DFT results

* CoVS$_4$ [#65]: SevenNet-0 (machine-learned potential) cell volume per atom 15.8 Å3/atom
* Zr$_2$S$_3$Se [#156], on the lattice of Sn2S3Se: B3LYP calculated band-gap energy 1.81 eV
* BaSrZr$_2$O$_6$ [#65]: PBEsol cell volume per atom 14.2 Å3/atom
* HfSi$_7$C$_8$ [#156]: PET-OMAD-S (machine-learned potential) wavenumber of the lowest-lying optical phonon at the Brillouin zone centre (negative if imaginary) -88.52 cm-1
* open-framework Si (Si24) [#63]: LDA calculated band-gap energy 0.44 eV [expt.: band gap 1.35 eV (Si24, quasi-direct)]
* LaYAl$_2$O$_6$ [#121], +3% biaxial strain in the (100) plane: PBE0@PBE calculated E$_g$^dir 5.873 eV
* PbGeSiO$_6$ [#3]: PBE formation energy -1.54 eV per atom
* Ti$_5$Al$_2$C$_3$ [#166], +3% biaxial strain in the (0001) plane: PBEsol cell volume per atom 13.5 Å3/atom
* HfZrS$_2$TeSe [#6]: optB88-vdW calculated band-gap energy 0.00 eV
* AlBN$_2$ [#26], +3% uniaxial strain along [100], other dimensions held: CHGNet 0.3.0+D3(BJ) (machine-learned potential) strain energy 8.519 meV atom⁻¹, stress along the uniaxial loading direction (positive for tension) 10.18 GPa
* t-Te: PBE B$_0$ 21 GPa [expt.: bulk modulus 23 GPa (measurement temperature between 1 and 300 K)]
* Al2 Ga1 In1 N4 [#156], under uniaxial strain of +0.5% in the [1-100] direction: HSE06@PBE calculated E$_g$^dir 2.400 eV